Computed values

CdZnS2 (R3m) by HSE06+D3 → HSE06 Raman shift of the most intense line above 50 cm⁻¹ 53 1/cm, HSE06 differential Raman cross section per unit volume of the most intense peak above 50 cm⁻¹ 54.1 10⁻⁹ per cm and steradian, HSE06 differential Raman cross section per unit volume summed over all non-LO lines above 50 cm⁻¹ 154.7 10⁻⁹ per cm and steradian, integrated intensity of the strongest Raman mode normalized to the total spectral area, calculated with HSE06 35 %, HSE06 maximum zone-center phonon frequency without the non-analytical term correction 340 1/cm
Al6O3(PO4)4 (C2, monoclinic) by HSE06 (remark: with a line 91% as strong at 443 cm⁻¹) → HSE06 Raman shift of the most intense line above 50 cm⁻¹ 153 1/cm
CaLaH5 (P4/mmm, tetragonal) by HSE06 (remark: with a line 70% as strong at 820 cm⁻¹) → HSE06 Raman shift of the most intense line above 50 cm⁻¹ 1165 1/cm